Calculated properties

According to r2SCAN+rVV10, Ag2HgBr4 (Cmmm) has a bulk modulus K of 34 GPa.